{"compound": "RbY2CuS4", "space_group": "Cmcm", "method": "r²SCAN+rVV10, without spin-orbit coupling, averaged at 300 K, over all directions", "mean hole mass [mₑ]": 0.99}
{"compound": "KHg(NO₃)Cl₂", "space_group": "P6₃/mmc, no. 194", "method": "r²SCAN+rVV10, averaged at 300 K", "mean hole mass [mₑ]": 32.61}
{"compound": "Ba₃Y₂O₆", "space_group": "I4/mmm, no. 139", "method": "r²SCAN, averaged at 300 K, over all directions", "mean hole mass [mₑ]": 1.71}
{"compound": "ZnAl₂S₄", "space_group": "I4̄, no. 82", "method": "r²SCAN, averaged at 300 K, over all directions", "mean hole mass [mₑ]": 1.95}
{"compound": "Ag2SiP2", "space_group": "I-42d", "method": "a calculation of effective masses (r²SCAN on HSE06's structure, without spin-orbit coupling)", "mean hole mass [mₑ]": 0.28, "hole mass in the lightest direction [mₑ]": 0.18, "hole mass in the heaviest direction [mₑ]": 0.40, "density-of-states mass of the holes [mₑ]": 0.29, "holes' distance to the next band at their edge [eV]": 0.92, "holes' least distance to the next band, among the states near their edge [eV]": 0.85}
{"compound": "Ca₄ZnO₅", "space_group": "R3̄m, no. 166", "method": "r²SCAN+rVV10, averaged at 300 K", "mean hole mass [mₑ]": 1.90}
{"compound": "Ga₂GeS", "space_group": "I4̄2d, no. 122", "method": "r²SCAN, without spin-orbit coupling, averaged at 300 K, over all directions", "mean hole mass [mₑ]": 0.75}
{"compound": "tetragonal NaTaO3", "space_group": "P4/mbm", "method": "r²SCAN+rVV10, averaged at 300 K", "mean hole mass [mₑ]": 1.83}
{"compound": "HgBeS₂", "space_group": "I4̄2d, no. 122", "method": "r²SCAN, averaged at 300 K, over all directions", "mean hole mass [mₑ]": 0.90}